First-principles data

r2SCAN run on a-Ga2O3, Ga atom (bonded to 5 O; 2.84 Å from the defect) at interstitial H (charge -1; as H on metal; nearest metals Ga at 1.6 Å, Ga at 2.0 Å, Ga at 2.7 Å, Ga at 2.8 Å and Ga at 3.2 Å) (remark: such values missed their lab check; a learned potential made the glass; usually not the lowest form at this charge) finished: NQCC C_Q for Ga-71 = 17.2 MHz, asymmetry ηQ of the quadrupole coupling tensor = 0.44
r²SCAN ΔSCF on r²SCAN+rVV10 geometries run on Si(100)-(2×1) with every dimer capped by one OH and one H, the OH groups aligned on one side of the row, O atom (in CO2; bonded to C, and to Si of the surface) of reacted CO2 (inserted into a surface Si-Si bond), 0.85 nm⁻² coverage (remark: not checked against measurements; other products may be lower) finished: ΔEB(O 1s) relative to C-bonded O in CO2 gas = -4.83 eV, initial-state O 1s chemical shift referenced to C-bonded O in the free CO2 molecule = -1.40 eV, final-state term of ΔBE(O 1s) vs. gas-phase CO2 (reference O bonded to C) = -3.43 eV
rev-vdW-DF2 with HSE06 band edges run on 3C-silicon carbide [F-43m, No. 216], La at the C position (LaC), μi = μi(pure element) for every species (remark: not converged with the cell's size; an unsure finite-size correction; not checked against measurements) finished: defect formation energy E^f for a mid-gap Fermi level = 9.96 eV, favoured charge state with the Fermi energy at the middle of the band gap = 2 e
optB88-vdW//rev-vdW-DF2 run on CH2CN* → CH2* + CN* reaction on nickel-terminated δ-Ni2Si(100) (axes b < a < c) (remark: the same calculation in rev-vdW-DF2 missed its lab check) finished: activation energy from the adsorbed reactant = 1.13 eV
PBEsol run on hydroxylated m-HfO2(-111) (2.3 terminal OH and 2.3 μ-OH per nm²), band of the symmetric C-H stretch of CH3 bonded to Si (the lower in wavenumber of 2 such; one mode per cell) at the reacting site after the step O-H* + SiMe2(NMe2)2 → O-SiMe2(NMe2)* + HNMe2, simulation cell of 1.3 nm² (remark: the product may have lower forms) finished: average length of the bonds undergoing the stretching vibration = 1.110 Å
RPBE run on α-aluminum, substitutional Ta (TaAl) (remark: the same calculation in PBEsol missed its lab check) finished: one third of the trace of the isotropic elastic dipole tensor, Tr(P)/3 (positive if the defect expands the lattice) = 0.0 eV
r²SCAN+rVV10 run on Ge(111), with one H on each top Ge atom, reaction Ge-H* + Hf(NMe2)4 → Ge-Hf(NMe2)3* + HNMe2 (ligand exchange on a hydrogen-ended surface), 1.25 nm² cell (remark: not checked against measurements) finished: activation energy from the adsorbed state = 0.36 eV, apparent barrier referenced to separated reactants = -0.25 eV, reverse activation energy from the adsorbed products = 0.60 eV, Ea,overall incl. desorption (largest energy increase from any state to a later one) = 0.43 eV
r2SCAN run on amorphous indium gallium zinc oxide with an atomic ratio of In:Ga:Zn = 5:1:3, O atom (bonded to 3 In and 1 Zn at 1.86 to 2.33 Å), quenched structure 3, no defects (remark: such values missed their lab check; a learned potential made the glass; the sign means little, as η is near 1) finished: C_Q (e²qQ/h) of ¹⁷O = -1.43 MHz, asymmetry ηQ of the quadrupole coupling tensor = 0.98
PBEsol ΔSCF on r²SCAN+rVV10 geometries run on silanol-terminated SiO2 (α-cristobalite, (101) face) with 4.9 single ≡Si–OH sites per nm², C atom (in a molecule with no bond to the surface; bonded to 3 H and N; one of 2 alike) of intact adsorbed SiMe3(NMe2), 0.61 nm⁻² coverage (remark: its lab check passed, but had no case like this) finished: EB(C 1s) (adsorbate-free surface E_vac = 0, calibrated to one experimental line) = 291.14 eV
PBEsol run on Pt3Ga [I4/mcm, No. 140], r²SCAN geometry (remark: the lattice has imaginary phonons at 295 K in one or more functionals) finished: ρλ along the a axis at constant λ = 12.3 ×10⁻¹⁶ Ω m², product of bulk resistivity and electron mean free path for current along c, with constant mean free path = 15.3 ×10⁻¹⁶ Ω m², resistivity times electron mean free path (same λ for all states, from the directional mean of the conductivity) = 13.2 ×10⁻¹⁶ Ω m²
LAK on r²SCAN geometries run on amorphous indium gallium zinc oxide with an atomic ratio of In:Ga:Zn = 3:2:1, In atom (bonded to 5 O; 3.69 Å from the defect) at interstitial H (charge -1; as H on metal; nearest metals Ga at 1.6 Å, In at 2.5 Å, In at 2.7 Å, Ga at 3.2 Å and Ga at 3.3 Å) (remark: such values missed their lab check, which had only other elements; a learned potential made the glass; usually not the lowest form at this charge; includes a lasting rearrangement of the glass) finished: ¹¹⁵In C_Q = 77 MHz
LAK on r²SCAN geometries run on amorphous Ga-Zn oxide (Ga:Zn = 1:5), O atom (bonded to 1 Ga and 2 Zn at 1.84 to 1.95 Å), defect-free, quenched sample 1 (remark: such values missed their lab check; a learned potential made the glass; the sign means little, as η is near 1) finished: C_Q (e²qQ/h) of ¹⁷O = -3.69 MHz
HSE06 on r²SCAN+rVV10 geometries run on rutile TiO2 with 1 Al for Ti and 1 interstitial H in 8 formula units, lowest arrangement found, (110) film at -2% biaxial strain, space group P1 (remark: not checked against measurements) finished: theoretical Eg = 3.86 eV
CCSD(T)//PBE0-D3(BJ) run on gas-phase reaction BMe(OMe)2 → BMe(OMe) + OMe (remark: not checked against measurements) finished: reaction enthalpy for bond cleavage at 298 K = 563.0 kJ mol⁻¹
r2SCAN run on amorphous Ga-Zn oxide (Ga:Zn = 2:1), O atom (bonded to 2 Ga and 2 Zn; 2.91 Å from the defect) at interstitial H (charge -1; as a hydroxyl; nearest metals Ga at 2.4 Å, Zn at 2.4 Å, Ga at 2.7 Å, Ga at 2.9 Å and Ga at 2.9 Å) (remark: such values missed their lab check; a learned potential made the glass; metals trap two of the electrons, and in HSE06 such forms are almost never as stable as charge +1; includes a lasting rearrangement of the glass) finished: C_Q (e²qQ/h) of ¹⁷O = -3.56 MHz, asymmetry ηQ of the quadrupole coupling tensor = 0.71
rev-vdW-DF2 run on 1/2 Ta2Cl10(s) → TaCl5(g), molecular solid, C2/m, 3 f.u. per primitive cell (remark: this method missed its lab check on differences between like compounds; probably too high, as the crystal has no thermal expansion or disorder) finished: entropy of sublimation at 298 K and 1 bar = 189 J/(mol K)
HSE06//r²SCAN+rVV10 run on initially clean diamond(100)-(2×1) with symmetric dimers after adsorption of 2.0 F atoms per nm², cell area 1.01 nm² (remark: r2SCAN+rVV10 missed its lab check on level shifts; r2SCAN+rVV10's magnetism here may be an artefact) finished: vacuum-level shift ΔE_vac from the unmodified surface, with the slab-interior potential as reference = 0.30 eV
r²SCAN+rVV10 run on polar orthorhombic (Pca21) ZrO2 with Sc on 6.25% of the cation sites and compensating vacancies on 1.56% of the O sites, (111) film at -1% biaxial strain, one quasi-random Zr30Sc2O63 cell, uniform polarization reversal through the tetragonal structure finished: volume per cation at the transition state = 33.57 Å³, theoretical Eg (at the transition state) = 4.19 eV
LC-ωPBE-D3(BJ)/SMD//B3LYP-D4 with no outer waters run on aqueous conversion of [VO(C6H5O2)(OH)(H2O)2]⁺ (distorted octahedral, singlet, ligand bound by 1 phenolic O and 1 phenolic OH, protonated at coordinated phenolic O) to [VO(C6H5O2)(OH)(H2O)3]⁺ (octahedral, singlet, ligand bound by 1 phenolic O, protonated at phenolic O), balanced by liquid water; ligand, in any protonation state: catecholate (remark: not checked against measurements) finished: change in standard Gibbs free energy at 25 °C = 15.6 kJ mol⁻¹
DD-r²SCAN run on anatase TiO2 [I41/amd], Mg on Ti's site next to interstitial H, in its lowest form at each charge (remark: not checked against measurements) finished: lowest principal value of the elastic dipole tensor for q = -1, EF = E_VBM (positive = expansive) = 3.3 eV, middle eigenvalue of the elastic dipole tensor, charge state -1, EF at the valence band maximum (positive for lattice expansion) = 7.9 eV, largest eigenvalue of the defect force-dipole tensor at charge -1, with the Fermi level at the valence band edge (positive when the defect expands the lattice) = 12.5 eV
r2SCAN run on amorphous Ga-Zn oxide (Ga:Zn = 1:1), O atom (bonded to 2 Ga and 1 Zn; 2.84 Å from the defect) at an O vacancy (charge 0; the missing O was bonded to 3 Ga; nearest metals Ga at 1.5 Å, Ga at 1.7 Å, Ga at 2.7 Å, Zn at 3.1 Å and Zn at 3.2 Å) (remark: such values missed their lab check; a learned potential made the glass) finished: C_Q (e²qQ/h) of ¹⁷O = 5.73 MHz, asymmetry ηQ of the quadrupole coupling tensor = 0.23
ωB97M-V//ωB97X-D3(BJ) run on reactant complex of the gas-phase reaction Al(CH3CH(CH3)O)(CH3)2 + Si(OCH3)(OSiH3)3 → Al(OSi(OSiH3)3)(CH3CH(CH3)O)(CH3) + C2H6, singlet; second reactant: a molecular model of a methoxy group; surface modeled: silica (remark: not checked against measurements) finished: enthalpy minus the summed enthalpies of the isolated reactants, all at 298 K = -104.2 kJ mol⁻¹
r²SCAN on r²SCAN+rVV10 geometries run on Al3O3N (amorphous), one He atom, most stable location in one simulation box, center-to-nearest-atom distance in undisturbed glass: 2.26 Å, shortest contact: He···O 2.35 Å (remark: not checked against measurements; a learned potential made the glass) finished: insertion energy (from the gas phase, negative when bound) = 0.39 eV
harmonic transition-state theory on RPBE//rev-vdW-DF2 run on reaction Ru(Me-amd)* → Ru* + Me-amd* on Ru(10-11), Me-amd: N,N'-dimethylacetamidinate finished: log10 k_fwd (s⁻¹) at 200 °C = 13.0, log10 k_fwd (s⁻¹) at 300 °C = 13.1, log10 k_fwd (s⁻¹) at 400 °C = 13.1, common logarithm of the rate constant of the back reaction in s⁻¹ per site, at 300 °C and unit coverages = 8.9
r²SCAN ΔSCF run on amorphous indium gallium oxide with an atomic In:Ga ratio of 2:1, In atom (with a share of the trapped electrons; neighbours O at 2.05, 2.25 and 2.35 Å; H at 2.23 Å; nearest metal In at 2.91 Å; 1.71 Å from the defect) at an O vacancy holding one H (charge -1; as H on metal; the missing O was bonded to 3 In and 1 Ga; nearest metals In at 1.7 Å, Ga at 2.2 Å, In at 2.2 Å, Ga at 2.5 Å and Ga at 3.5 Å) (remark: not checked against measurements; a learned potential made the glass; metals trap two of the electrons, and in HSE06 such forms are almost never as stable as charge +1; without the cell's charged background, about 0.2 eV higher per unit of positive charge) finished: In 3d BE shift vs. mean In BE of the defect-free film = -0.12 eV
PBE0-D3(BJ)//ωB97X-D3(BJ) run on the gas-phase dissociation SiH2(NEtMe) → SiH(NEtMe) + H (remark: not checked against measurements) finished: BDE at 0 K = 2.22 eV
optB88-vdW//rev-vdW-DF2 run on decomposition of SiI2N(CH3)2* into N(CH3)2* + SiI2* on the Si-terminated (021) facet of TiSi2 in the C49 structure (cell axes a < c < b) (remark: not checked against measurements; an adsorbate has partly split) finished: ΔrE for separately adsorbed species = -0.27 eV
HISS + transition-state theory with r²SCAN prefactors run on hydrogen interstitial defect in amorphous In-Ga-Zn oxide of metal composition In:Ga:Zn = 5:1:6, averaged across sites (remark: a learned potential made the glass; not checked against measurements; in r2SCAN it would probably ionise first at some sites) finished: log10 of the hop rate (s⁻¹) for the lowest-barrier H jump between metal atoms, charge state -1, 100 °C = 1.6, log10 of the hop rate (s⁻¹) for the lowest-barrier H jump between metal atoms, charge state -1, 250 °C = 4.9, log10 of the hop rate (s⁻¹) for the lowest-barrier H jump between metal atoms, charge state -1, 400 °C = 6.7
PBEsol run on Al0.67Sc0.33N in the NaCl (B1) structure containing 4.17% indium on the metal sites, fully relaxed, single Al30Sc16In2N48 SQS (remark: not checked against measurements) finished: cell length a = 4.240 Å
r²SCAN+rVV10 run on NH3 on the bare NiAl(110) surface, molecular adsorption, coverage 1.08 nm⁻² finished: deformation energy of the surface = 0.08 eV, distortion energy of the adsorbate, E_dist,ads = 0.01 eV, adsorbate-surface interaction energy E_int at the adsorbed geometry = -1.06 eV, nonlocal vdW term of the adsorption energy = -0.14 eV, ΔE_ZPE on adsorption = 0.10 eV, largest harmonic wavenumber of the adsorbed species = 3527 cm^-1
r²SCAN-D4/SMD//B3LYP-D4 with no outer waters and a literature proton hydration energy run on loss of H⁺ from [Al(C6H4O2)(H2O)4]⁺ to give [Al(C6H4O2)(OH)(H2O)3] in water, ligand, in any protonation state: catecholate (remark: the same calculation in ωB97M-V/SMD missed its lab check; the method's mean absolute error on like measurements is 4.0 log units) finished: acidity constant pK_a at 25 °C = 2.8
r2SCAN run on amorphous indium gallium oxide with an atomic In:Ga ratio of 3:1, In atom (neighbours O at 2.11, 2.14, 2.15, 2.21, 2.34 and 2.40 Å; nearest metal In at 3.24 Å; 2.05 Å from the defect) at an O vacancy (charge +2; the missing O was bonded to 2 In and 1 Ga; nearest metals In at 2.1 Å, Ga at 2.4 Å, In at 2.8 Å, In at 3.1 Å and In at 3.5 Å) (remark: not checked against measurements; a learned potential made the glass; includes a lasting rearrangement of the glass; without the cell's charged background, about 0.2 eV higher per unit of positive charge; with the core hole its sign may differ) finished: In 1s XPS binding energy shift (initial-state approximation) referenced to the mean of all In sites in the defect-free film = 0.44 eV, initial-state In 1s core-level shift (CLS) from the same atom's binding energy in the pristine structure = 0.48 eV